DFT results

| formula | space group | system | theory | remark | result |
|---|---|---|---|---|---|
| cubic SiC (3C, F-43m) with 3.12% of the silicon atoms replaced by phosphorus (1.5×10²¹ cm⁻³) | - | regularly spaced neutral dopants, constrained to the pristine r2SCAN cell, no SO coupling | r2SCAN | the same calculation in HSE06 missed its lab check | optical effective mass of the undoped host in the rigid-band approximation at the same electron concentration 0.372 m₀; unscreened plasmon energy of the undoped host at matched electron density in the rigid-band approximation (RBA) 2.37 eV |
| fluorinated (-111)-oriented slab of monoclinic HfO2 with 18.3 × 10¹⁴ fluorine atoms per cm² | - | reaction Hf* + CH3CN(g) → Hf(CH3CN)* at a top Hf atom (originally bonded to already come out onto the surface, 6.3 Å from its site, and has 6 F), 1.31 nm² supercell with the surface rebuilt | HSE06-D3(BJ)//r2SCAN+rVV10 | not checked against measurements; the surface has many rebuilt forms, and lower ones may exist; the surface is metastable, as it has a lower form | ligand uptake energy (negative = exothermic) -1.15 eV |
| TiO2(101) (anatase, clean surface) | - | C atom (in C2H6N; bonded to 3 H and N; one of 2 alike) of the adsorbed product of the step SiMe3(NMe2) → SiMe3* + NMe2*, adsorbed at a surface density of 0.86 × 10¹⁴ per cm² | HSE06 ΔSCF on r2SCAN+rVV10 geometries | its lab check passed, but had no case like this; the product may have lower forms | C 1s core ionization energy (relative to the vacuum level of the surface with no adsorbate, calibrated using one experimental peak) 290.57 eV |
| single Ru adatom on the Cu(111) surface alloy with 25 at.% Pt in the outermost layer | - | - | r2SCAN+rVV10 | the added element's arrangement is assumed | shortest distance to an Cu atom at the most stable adsorption site 2.47 Å; elevation above the unadsorbed surface's outermost atom at the energetically lowest site 1.94 Å; net Bader charge at the lowest-energy adsorption site 0.26 e; Hirshfeld spin moment (absolute value) of the adsorbed atom at its global-minimum adsorption site 2.77 Bohr magnetons |
| gas-phase reaction RuCpEt(CO)2 + HF → RuEtF(CO)2 + CpH | - | - | PBE0-D3(BJ) | - | size of the imaginary frequency along the reaction coordinate at the transition state 826 cm⁻¹; transition-state F-H bond length (bond being broken) 1.212 Å; transition-state Ru-C bond length (bond being broken) 3.174 Å; C···H separation in the TS structure for the nascent bond 1.328 Å; Ru···F separation in the TS structure for the nascent bond 2.090 Å |
| reaction Ru(PhEt)(chd)* → Ru(cyclo[CH2CHCHCHCHCH])(PhEt)* + H* on Ru(0001) precovered with 10.1 H per nm² | - | 1.59 nm² cell, PhEt: ethylbenzene, chd: 1,3-cyclohexadiene | rev-vdW-DF2 | the search may have missed a lower arrangement of the layer | breaking C-H bond distance at the TS 1.63 Å; magnitude of the imaginary vibrational wavenumber at the saddle point, slab kept rigid 860 cm⁻¹; net atomic Bader charges summed over the adsorbate in the transition state -0.01 e; ZPE correction to Ea,fwd -0.14 eV |
| tetragonal (P42/nmc) HfO2 with Sr on 6.25% of the cation sites and compensating vacancies on 3.12% of the O sites | - | stress-free, one quasi-random Hf30Sr2O62 cell | HSE06 | not checked against measurements; the tetragonal cell is distorted, and is tetragonal only on average | smallest of the three pseudocubic lattice parameters 5.103 Å; intermediate-length cell edge in the pseudocubic setting 5.121 Å; max(apc, bpc, cpc) 5.170 Å |
| a rearranged form of fluorinated monoclinic ZrO2(-111), with F, after adsorbing 1.5 HF per nm² | - | 1.33 nm² cell | r2SCAN+rVV10 | from a provisional projection | pre-modification mean ICOHP of intact back-bonds to F and O at surface Zr sites that receive 1 added F -3.83 eV; modified-surface average ICOHP of uncleaved back bonds to fluorine and oxygen, for surface zirconium bound to 1 of the introduced fluorine atoms -3.56 eV |
| AlN | - | point defect C_{Al}, direction-averaged, neutral charge state, spin S = 1/2, off-site carbon, concentration 1x10^20 cm^-3 | HSE06 (partly with r2SCAN force constants) + T-matrix and Boltzmann transport | the same calculation in r2SCAN missed its lab check; leaves out scattering by the defect's spin or reorientation | phonon thermal conductivity at 200 K 316 W m-1 K-1; phonon thermal conductivity at 400 K 144 W m-1 K-1; phonon thermal conductivity at 600 K 96.6 W m-1 K-1 |
| wurtzite Al0.67Sc0.33N alloyed with La at 16.7% of the cation sites | - | (0001) thin film under -1% biaxial strain, one quasirandom Al24Sc16La8N48 supercell, monodomain state | r2SCAN+rVV10 | this method missed its lab check | effective piezoelectric coefficient d33,f of a clamped film along the film normal 9.03 pm/V |
| initial complex formed between MoCl4 and SiH4 in the gas phase before the oxidative-addition step that yields MoH(SiH3)Cl4 | - | 2S+1 = 3 | ωB97M-V//ωB97X-D3(BJ) | not checked against measurements | H_rel (298 K, separated reactants as zero) -8.1 kJ mol⁻¹ |
| gas-phase reaction MoOF → MoF + O | - | - | a collision-limit estimate on ωB97M(2)//PBE0-D3(BJ) with Lindemann falloff | not checked against measurements | log₁₀ kub (s⁻¹), upper bound at T = 300 °C and p(N2) = 100 Pa -49.5 |
| Rh/Cl/Rh sandwich with fcc (111) leads and an Cl coverage of 3.6 atoms/nm² | - | bottom layer named first, in-plane close-packed rows parallel, upper lead aligned with lower lead | r2SCAN | an idealized interface | Q_Bader/A of the Cl -1.4 e/nm² |
| Al | Fm-3m | Mn-Mn pair (Mn on Al's site), 108-site supercell, 2.86 Å apart, on lattice sites 2.82 Å apart, sharing 4 host neighbours, parallel moments | r2SCAN | - | V_rel(pair) − ΣV_rel(isolated defects) 0.8 Å^3; largest shift in position of any host atom 0.10 Å; Bader charge on Mn -0.34 e; shortest Mn-Al interatomic distance 2.75 Å; off-center displacement of Mn 0.02 Å |
| reactant complex of the gas-phase abstraction Ir(MeCp)(cod) + H → Ir(cyclo[CH2CH2CHCHCH2CHCHCH])(MeCp) + H2 | - | doublet; cod: 1,5-cyclooctadiene | r2SCAN-D4//ωB97X-D3(BJ) | not checked against measurements | H_rel (298 K, separated reactants as zero) -1.2 kJ mol⁻¹ |
| a-InGaO (In:Ga = 1:1) | - | O atom (bonded to 3 In; to 4 In without the defect; 3.96 Å from the defect) at an O vacancy (charge +2; the missing O was bonded to 2 In and 1 Ga; nearest metals In at 2.1 Å, Ga at 2.5 Å, In at 2.6 Å, In at 3.2 Å and In at 3.3 Å) | r2SCAN | not checked against measurements; a learned potential made the glass; includes a lasting rearrangement of the glass; without the cell's charged background, about 0.2 eV higher per unit of positive charge; with the core hole its sign may differ | initial-state O 1s core-level shift (CLS) from the mean O binding energy in the defect-free film -0.49 eV; initial-state O 1s core-level binding energy shift relative to the same atom in the defect-free structure -0.51 eV |
| product complex of the gas-phase protolysis Al(N(CH3)2)3 + HI → Al(N(CH3)2)2I + HN(CH3)2 | - | S = 0 | ωB97X-D3(BJ) | - | ΔS(298 K, 1 bar) relative to separated reactants -137.4 J/(mol K); overall charge on the first reactant's atoms by Hirshfeld (stockholder) partitioning 0.11 e |
| Al2O3 on GaN(0001) | - | O atom (bonded to 3 Al at 1.75 to 1.97 Å; 2.1 Å from the defect's centre; 3.2 Å into the amorphous Al2O3 from the interface at the Ga face (0001) of GaN) at an O vacancy (charge +2; 3.6 Å into the amorphous Al2O3 from the interface at the Ga face (0001) of GaN) in a stack | PBEsol ΔSCF on HSE06 geometries | atoms' shifts narrowly missed their lab check; one small model of the interface; the glass has partly ordered; includes a wider rearrangement of the stack | EB(O 1s, with defect) − EB(O 1s, same atom without defect) 1.12 eV; O 1s initial-state shift referenced to the same atom without the defect 1.33 eV; final-state contribution to the O 1s core-level shift relative to the same atom without the defect -0.21 eV |
| NH2/NH-terminated amorphous Si3N4 (4.3 NH2/nm², 4.3 NH/nm²) | - | reaction N-H* + HfCp(NMe2)3 → N-Hf(C5H5)(NMe2)2* + HNMe2 (HfCp(NMe2)3 = (cyclopentadienyl)tris(dimethylamido)hafnium) at a full inhibitor layer of butylamine (bound by BuNH2 → C4H11N*; 1.7 per nm²), A = 1.16 nm² per cell | r2SCAN+rVV10 | an unconfirmed saddle; one patch of a glass that a learned potential made; the slab has a lower form | Bader partial charge on the reacting H atom in the transition-state structure 0.48 e; Bader partial charge on the reacting Hf atom in the transition-state structure 2.41 e |
| surface reaction CH2OH_ads → CH2_ads + OH_ads on NiSi2(111), Si termination | - | - | harmonic transition-state theory on rev-vdW-DF2 | this method missed its lab check on barriers | log10 kf(200 °C) in s⁻¹ 4.4; log10 kf(300 °C) in s⁻¹ 5.8; log10 kf(400 °C) in s⁻¹ 6.8; log10 of the reverse reaction rate per site in s⁻¹ at unit coverages and 300 °C -2.7 |
| In⁺ + SiH3 + 2e⁻ product channel in the electron ionization of gas-phase In(SiH3) | - | - | r2SCAN-D4//ωB97X-D3(BJ) | not checked against measurements | 0 K thermochemical threshold energy 7.83 eV |
| dissociation of adsorbed CHCHCHC into adsorbed CHCHC and CH on Ni/Si-terminated NiSi(010) (lattice parameters b < a < c) | - | - | rev-vdW-DF2 | the surface itself rearranges | breaking C–C bond length in the transition state 2.30 Å; magnitude of the imaginary vibrational wavenumber at the saddle point, slab kept rigid 64 cm⁻¹; net atomic Bader charges summed over the adsorbate in the transition state -2.69 e; ZPE correction to Ea,fwd -0.10 eV |
| reaction 2 Ru(EtCp)2(g) + 3 SiH2I2(g) → Ru2Si3(s) + 4 cyclo[C(CHCH3)CHCHCHCH](g) + 5 H2(g) + 3 I2(g) | - | - | RPBE//rev-vdW-DF2 | this method missed its lab check, putting depositions too far uphill | electronic contribution to the reaction energy 5.06 eV; ΔrG at 200 °C, pi = 1 bar for every gas -0.27 eV; ΔrG at 300 °C, pi = 1 bar for every gas -1.23 eV; ΔrG at 400 °C, pi = 1 bar for every gas -2.19 eV |
| InGaZnO4 in the amorphous state | - | O atom (bonded to 1 In, 1 Ga and 1 Zn; 3.74 Å from the defect) at an O vacancy holding one H (charge -1; as H on metal; the missing O was bonded to 2 In and 1 Ga; nearest metals Ga at 2.1 Å, Ga at 2.3 Å, In at 2.6 Å, In at 2.8 Å and In at 3.5 Å) | HSE06 on r2SCAN geometries | such values missed their lab check; a learned potential made the glass; it may ionize in a larger cell; metals trap two of the electrons, and in HSE06 such forms are almost never as stable as charge +1 | oxygen-17 quadrupolar coupling C_Q 4.80 MHz |
| amorphous mixed oxide of indium, gallium and zinc in the atomic proportions 4:2:3 | - | H atom (neighbours In at 1.86 Å (which has 5 O), In at 2.12 Å (5 O); nearest O at 2.44 and 2.62 Å) at interstitial H (charge -1; as H on metal; nearest metals In at 1.9 Å, In at 2.1 Å, In at 3.0 Å, Zn at 3.3 Å and Ga at 3.6 Å) | LAK on r2SCAN geometries | such values missed their lab check, which had only other elements; a learned potential made the glass; usually not the lowest form at this charge | electric quadrupole coupling constant C_Q of the ²H nucleus 0.035 MHz; ηQ 0.83 |
| isolated GaN(10-10) slab of 2 cation planes built from the P6_3mc wurtzite phase | - | unpassivated | one-shot HSE06 on r2SCAN+rVV10 orbitals and geometries | not checked against measurements; the film left that phase as it relaxed, and what it became depends on the search | surface excess energy per unit area relative to the parent crystal, averaged over both sides 1.525 J/m^2; excess energy over wurtzite bulk (P63mc) 786.2 meV per cation |
| rutile TiO2 supercell (8 formula units) with 2 Ga substituting for Ti and 2 Cl for O | - | Cm symmetry, lowest in energy of the configurations tested, zero-stress cell, axes as in ideal rutile (a ≤ b), single domain at constant strain and 0 K | r2SCAN+rVV10 with PBEsol's Born charges and ε∞ | this method missed its lab check; the cell is polar, so this may be a frozen ferroelectric's response; undoped rutile TiO2 comes out much too soft | ΔD/(ε0 ΔE) along c between E = ±1 MV/cm 43.6; induced polarization P_ind at E = 1 MV/cm (along c, stiffer polarity) 3.77 μC cm⁻²; energy storage density at 1 MV/cm in the stiffer direction along the c axis 1.88 J/cm³; ΔPc at 1 MV/cm (E ∥ c, softer sense) 3.78 μC cm⁻²; U_stored (E = 1 MV/cm, E ∥ c, softer polarity) 1.88 J/cm³ |
| wurtzite GaN with In on 8.33% of the cation sites | - | stress-free, one quasi-random Ga44In4N48 cell | r2SCAN+rVV10 | - | mass density ρ 6.254 g/cc; effective polar phonon frequency (⊥ c) 546 cm⁻¹; effective polar phonon frequency along c 523 cm⁻¹ |
| Pca2_1 HfO2:(Y,Si) with 6.25% Y and 3.12% Si on the cation sublattice and 1.56% charge-compensating V_O on the O sublattice | - | zero external stress, one special quasi-random Hf29Y2SiO63 cell, domain-wall-free switching with interchange of the spacer and polar layers | PBEsol | not checked against measurements; includes an atom's hop to another site | reaction energy of polarization switching, E_final − E_initial, without dopant rearrangement 21.4 meV per formula unit; half the switched polarization along c 44.7 μC cm⁻² |
| three-Ga-backed N dangling-bond trap near SiO2 on polar-face GaN | - | 0.9 Å into the GaN from interface 2, the N face, (000-1), of GaN against SiO2, total charge 0, reaction: N• + H2 → N-H + H | HSE06 | one path at one site in one model; a higher saddle may be missing; not checked against measurements | activation barrier in the forward direction 1.09 eV; reverse activation energy 1.55 eV |
| single Ir adatom at an A-type step on Ir(111) with Si in every other edge site | - | - | transition-state theory on PBEsol with r2SCAN+rVV10's prefactor | the same calculation in r2SCAN+rVV10 missed its lab check on barriers; the added element's arrangement is assumed; the prefactor is assumed, and may be tenfold off | hop-over (roll-over) step-descent rate per path at 25 °C 2.8e+09 s⁻¹; hop-over (roll-over) step-descent rate per path at 100 °C 1.1e+10 s⁻¹; hop-over (roll-over) step-descent rate per path at 250 °C 5.7e+10 s⁻¹; hop-over (roll-over) step-descent rate per path at 400 °C 1.4e+11 s⁻¹ |
| gaseous W(CF3)Cl5⁺ | - | doublet, cation of: pentachloro(trifluoromethyl)tungsten | ωB97X-D3(BJ) | - | Hirshfeld Nα − Nβ for each Cl atom 0.03 |